Computed values

compound & system & theory & remark & s-like net spin within the atom's PAW radius [electrons] & p-orbital spin population in the atom's PAW sphere [electrons] & d contribution to the atomic spin moment inside the PAW sphere [electrons] \\
\hline
amorphous indium-zinc oxide (2:1 In:Zn) & In atom (neighbours O at 2.10, 2.14, 2.16, 2.20 and 2.21 Å; nearest metal Zn at 2.92 Å; 6.45 Å from the defect) at an O vacancy holding two H (charge +1; as two H on metals; the missing O was bonded to 2 In and 2 Zn; nearest metals Zn at 2.1 Å, In at 2.3 Å, In at 2.5 Å, In at 3.0 Å and Zn at 3.3 Å) & HSE06 on r2SCAN geometries & a learned potential made the glass; the structure isn't a minimum in HSE06; this form is never the stable one in HSE06 & -0.001 & 0.000 & 0.000 \\
In-Ga-Zn oxide (amorphous, 5:1:6 metal atomic ratio) & In atom (neighbours O at 2.08, 2.13, 2.15, 2.15, 2.26 and 2.37 Å; nearest metal Zn at 3.03 Å; 3.13 Å from the defect) at interstitial H (charge 0; as H on metal; nearest metals Zn at 1.7 Å, In at 2.5 Å, Zn at 3.1 Å, In at 3.1 Å and In at 3.3 Å) & HSE06 on r2SCAN geometries & a learned potential made the glass; the structure isn't a minimum in HSE06; this form is never the stable one in HSE06 & -0.002 & -0.002 & 0.000 \\
amorphous-phase Ga2O3 & Ga atom (neighbours O at 1.81, 1.87, 1.97 and 2.17 Å; nearest metal Ga at 2.98 Å; 1.86 Å from the defect) at an O vacancy (charge +1; the missing O was bonded to 3 Ga; nearest metals Ga at 1.7 Å, Ga at 1.9 Å, Ga at 2.5 Å, Ga at 3.0 Å and Ga at 3.5 Å) & r2SCAN & a learned potential made the glass; this form is never the stable one in HSE06 & 0.034 & 0.060 & 0.013 \\
amorphous In-Ga-Zn oxide (In:Ga:Zn = 2:1:1) & In atom (neighbours O at 2.10, 2.14, 2.17, 2.25, 2.25 and 2.33 Å; nearest metal Ga at 3.07 Å; 4.38 Å from the defect) at an O vacancy (charge +1; the missing O was bonded to 3 In and 1 Zn; nearest metals In at 1.4 Å, In at 2.5 Å, In at 2.6 Å, Zn at 2.6 Å and Zn at 3.6 Å) & HSE06 on r2SCAN geometries & a learned potential made the glass; it may ionize in a larger cell; this form is never the stable one in HSE06 & 0.007 & 0.002 & 0.000 \\